DFT results

TaRu3 [P-6m2] was studied in r²SCAN, where its Tc with μ* = 0.10 equals 10 K and its Tc with μ* = 0.16 equals 6.8 K.

Within r²SCAN, triclinic Ga1 O1 P1 Se3 [#1] (remark: signs depend on the cell's orientation) is found to have a piezoelectric strain coefficient d11 of 3.3 pC/N, a piezoelectric strain coefficient d12 of 4.0 pC/N, a piezoelectric strain coefficient d13 of -2.6 pC/N, a piezoelectric strain coefficient d14 of 1.1 pC/N, a piezoelectric strain coefficient d15 of -0.9 pC/N and a piezoelectric strain coefficient d16 of -2.2 pC/N.

Al10Ge2O19 [Cmc21] was studied in r²SCAN, where its ε_∞ equals 2.81, its ionic dielectric constant equals 4.50, its index of refraction (n) equals 1.68, its n_max − n_min equals 0.005, its sub-gap reflectivity R equals 0.064 and its clamped-ion polarisability equals 31.1 Å³ per formula unit.

triclinic Li4 O5 Te1 [#2] was studied in r²SCAN (remark: has imaginary modes), where its minimum phonon frequency (negative if imaginary) equals -35 cm⁻¹, its highest phonon frequency ω_max equals 797 cm⁻¹ and its highest LO phonon frequency at Γ equals 797 cm⁻¹.

Free holes in rhombohedral Al4 B6 O15 [#146] was studied in HSE06 + spin-orbit coupling, where its S (300 K, doping 1e+18 cm⁻³) equals 728 μV/K, its S (300 K, doping 1e+19 cm⁻³) equals 530 μV/K, its S (300 K, doping 1e+20 cm⁻³) equals 332 μV/K and its S (300 K, doping 1e+21 cm⁻³) equals 137 μV/K.

KVO2(SO4) [P212121] was studied in r²SCAN (remark: signs depend on the cell's orientation), where its piezoelectric strain coefficient d14 equals -3.5 pC/N, its piezoelectric strain coefficient d25 equals -4.5 pC/N and its piezoelectric strain coefficient d36 equals -5.0 pC/N.

tetragonal Bi1 Co1 Ir1 O6 [#102] (300 K) was studied in r²SCAN+U, where its median mean free path of heat-carrying phonons equals 59 nm, its median v_g (heat carriers) equals 2.8 km/s and its median phonon scattering time for heat-carrying modes equals 20 ps.

Within r²SCAN, rhombohedral B2 K2 O6 Zr1 [#166] (600 K) is found to have a median v_g (heat carriers, lowest-κ direction) of 2.2 km/s and a median lifetime of heat-carrying phonons along the direction of lowest thermal conductivity of 1.9 ps.

nadorite (PbSbO2Cl) was studied in r²SCAN, where its mean Pb on-site force constant equals 80 N/m, its mean Sb on-site force constant equals 264 N/m, its mean O on-site force constant equals 152 N/m and its mean Cl on-site force constant equals 32 N/m.

Free holes in tetragonal Ag1 Al3 As2 Se2 [#115] was studied in r²SCAN + spin-orbit coupling, where its S (300 K, doping 1e+18 cm⁻³) equals 583 μV/K, its S (300 K, doping 1e+19 cm⁻³) equals 390 μV/K, its S (300 K, doping 1e+20 cm⁻³) equals 220 μV/K and its S (300 K, doping 1e+21 cm⁻³) equals 91 μV/K.

Within r²SCAN+rVV10, monoclinic Cl1 Er1 H2 O2 [#11] is found to have a vibrational contribution to the free energy at 50 K of 139 meV atom⁻¹, a vibrational contribution to the free energy at 100 K of 137 meV atom⁻¹, a vibrational contribution to the free energy at 200 K of 128 meV atom⁻¹, a vibrational contribution to the free energy at 298 K of 113 meV atom⁻¹, a vibrational contribution to the free energy at 600 K of 35 meV atom⁻¹ and a vibrational contribution to the free energy at 1000 K of -117 meV atom⁻¹.

low-temperature covellite (CuS) was studied in r²SCAN, where its highest phonon frequency ω_max equals 450 cm⁻¹, its arithmetic mean of the phonon frequencies equals 201 cm⁻¹, its Debye temperature from the mean phonon frequency equals 385 K, its widest gap in the phonon density of states equals 40 cm⁻¹, its zero-point energy equals 37.4 meV atom⁻¹ and its gravimetric heat capacity at constant volume (298 K) equals 0.473 J/(g K).

Within r²SCAN, layered alpha-LiAlO2 is found to have a frequency of the strongest IR mode of 475 cm⁻¹, an integrated intensity of the strongest infrared absorption band of 1681 km/mol, a total intensity of the IR-active modes of 2713 km/mol and a highest polar longitudinal optical phonon frequency of 856 cm⁻¹.

hexagonal Cu1 La3 Se7 Sn1 [#173] was studied in r²SCAN+rVV10 and r²SCAN, where its largest thickness-shear coupling k² equals 11.3 %, its maximum e_31,f equals 1.08 C m⁻² and its maximum harvesting FOM (e_31,f)²/(ε_0ε_r) equals 6.3 GPa.

tetragonal Cu2 Eu1 F8 Na1 [#97] (300 K) was studied in r²SCAN, where its frequency below which phonons contribute 50% of κ_L in 100 nm grains equals 54 cm⁻¹ and its frequency below which phonons contribute 90% of κ_L in 100 nm grains equals 184 cm⁻¹.

Within r²SCAN, monoclinic Cu2 In2 S5 Zn1 [#8] (300 K) is found to have a frequency below which phonons contribute 50% of κ_L in 100 nm grains of 48 cm⁻¹ and a frequency below which phonons contribute 90% of κ_L in 100 nm grains of 101 cm⁻¹.